Computed values

At the rev-vdW-DF2 level, Na₄InRh₃Se₈ (#166) shows a mean electron mass of 0.30 m_e.
At the r²SCAN+rVV10 level, a 2D slab of SrPb₂O₂Cl₂ (#12) (thickness of 2 layers) shows a mean electron mass of 0.55 m_e.